Computed values

At the PET-OMAD-S (machine-learned potential) level, a neutral zirconium antisite on the magnesium site in intermetallic Mg3Hf3Zr (No. 176) (28-atom host supercell, chemical potentials taken from the elemental phases) shows a defect formation enthalpy ΔHf of -0.01 eV. At the DFT (r2SCAN) level, a neutral selenium vacancy in Y4Se3S (No. 221) (32-atom host supercell, chemical potentials taken from the elemental phases) shows a defect formation enthalpy ΔHf of 3.93 eV. According to SG4, a neutral Sb-on-Al antisite (next to 4 P) in In3Al2P3Sb2 (Cm) (30-atom cell, from the pure elements) has a defect formation enthalpy ΔHf of 1.39 eV. At the PET-MAD-S 1.6 (machine-learned potential) level, a neutral C interstitial in Ti3HfCN3 (Amm2) (32-atom cell, from the pure elements) shows a defect formation enthalpy ΔHf of 5.09 eV. At the PET-OMAD-S (machine-learned potential) level, a neutral magnesium vacancy in intermetallic MgLaSn (No. 194) (36-atom host supercell, chemical potentials taken from the elemental phases) (remark: doubtful: it relaxed to a cell whose proportions differ from the given one's by over 8%) shows a defect formation enthalpy ΔHf of 0.23 eV. At the PET-MAD-S 1.6 (machine-learned potential) level, a neutral phosphorus vacancy (site 4 of 5) in Ga8P5As3 (No. 160) (48-atom host supercell, chemical potentials taken from the elemental phases) shows a defect formation enthalpy ΔHf of 3.68 eV. According to DFT (PBEsol), a neutral zinc antisite on the iridium site in intermetallic ZrIr2Zn (No. 225) (32-atom host supercell, chemical potentials taken from the elemental phases) has a defect formation enthalpy ΔHf of 1.11 eV. At the DFT (PBEsol) level, a neutral nitrogen vacancy (site 1 of 2) in zirconium tungsten nitride (Zr3W3N4) (No. 5) (30-atom host supercell, chemical potentials taken from the elemental phases) shows a defect formation enthalpy ΔHf of 2.46 eV. According to SevenNet-l3i5 (machine-learned potential), a neutral silver vacancy (site 2 of 2) in scandium palladium silver oxide (Sc3PdAg3O8) (No. 12) (30-atom host supercell, chemical potentials taken from the elemental phases) has a defect formation enthalpy ΔHf of 0.90 eV. According to DFT (r2SCAN), a neutral Ni-on-Ti antisite in TiNi2Al (P63/mmc) (32-atom cell, from the pure elements) has a defect formation enthalpy ΔHf of 2.06 eV. At the HSE06+D3(BJ) level, neutral interstitial hydrogen in SrCdSbBr (No. 166) (32-atom host supercell, chemical potentials taken from the elemental phases) (remark: doubtful: it includes the strain energy of another functional's geometry) shows a defect formation enthalpy ΔHf of 1.32 eV. According to DFT (r2SCAN), a neutral Al vacancy in TiRu4NiAl2 (R-3m) (32-atom cell, from the pure elements) has a defect formation enthalpy ΔHf of 4.97 eV. According to DFT (PBEsol), a neutral ruthenium antisite on the aluminum site (next to 6 Al, 2 Cu and 6 Ru) in intermetallic NbRu4CuAl4 (No. 38) (40-atom host supercell, chemical potentials taken from the elemental phases) has a defect formation enthalpy ΔHf of 2.15 eV. According to DFT (r2SCAN), a neutral phosphorus vacancy (site 4 of 7) in In3Ga5P7As (No. 8) (32-atom host supercell, chemical potentials taken from the elemental phases) has a defect formation enthalpy ΔHf of 3.25 eV. According to r2SCAN+D3(BJ)-ATM, a neutral cadmium antisite on the tin site (site 2 of 2) in intermetallic CsKCdSn (No. 38) (32-atom host supercell, chemical potentials taken from the elemental phases) has a defect formation enthalpy ΔHf of 1.47 eV. According to MS-B86bl, a neutral In vacancy in LaPd3In2 (P63/mmc) (36-atom cell, from the pure elements) (remark: doubtful: it includes the strain energy of another functional's geometry) has a defect formation enthalpy ΔHf of 2.06 eV. At the DFT-LDA level, a neutral bromine vacancy in copper gallium bromide (CuGaBr4) (No. 82) (30-atom host supercell, chemical potentials taken from the elemental phases) (remark: doubtful: it includes the strain energy of another functional's geometry) shows a defect formation enthalpy ΔHf of 2.96 eV. According to DFT (r2SCAN), a neutral silicon antisite on the copper site in erbium copper silicide (ErCuSi) (No. 194) (24-atom host supercell, chemical potentials taken from the elemental phases) (remark: doubtful: it includes the strain energy of another functional's geometry) has a defect formation enthalpy ΔHf of -1.70 eV. At the r2SCAN+SOC level, a neutral tin vacancy (site 1 of 4) in tin silicide (Sn2Si3) (No. 8) (30-atom simulation cell, Si-rich chemical potentials) (remark: doubtful: it includes the strain energy of another functional's geometry) shows a defect formation enthalpy ΔHf of 1.52 eV. At the r2SCAN+rVV10 level, a neutral Te vacancy in SnPtS3Te (P3m1) (24-atom cell, from the pure elements) shows a defect formation enthalpy ΔHf of 0.26 eV. According to DFT-LDA, a neutral Ga vacancy in YGa3 (Pm-3m) (32-atom cell, Y-rich) (remark: doubtful: it includes the strain energy of another functional's geometry) has a defect formation enthalpy ΔHf of 0.56 eV. According to hybrid DFT (HSE06), neutral interstitial nitrogen in Ca6Ge2O (No. 14) (36-atom host supercell, chemical potentials taken from the elemental phases) (remark: doubtful: it includes the strain energy of another functional's geometry) has a defect formation enthalpy ΔHf of -2.94 eV. At the DFT (r2SCAN) level, neutral interstitial carbon in Ca2Mg5As3N2 (No. 139) (24-atom host supercell, chemical potentials taken from the elemental phases) shows a defect formation enthalpy ΔHf of 2.32 eV. According to MACE-MPA-0 (machine-learned potential), a neutral aluminum antisite on the gallium site (site 1 of 2) in indium gallium aluminum nitride (InGaAl2N4) (No. 156) (48-atom host supercell, chemical potentials taken from the elemental phases) has a defect formation enthalpy ΔHf of -1.83 eV.